| compound | space group | theory | remark | highest optical phonon frequency at Γ [cm^-1] |
|---|---|---|---|---|
| Ti2MoAl2 | C2/m | PET-MAD-S 1.6 (machine-learned potential) | without LO-TO splitting | 360 |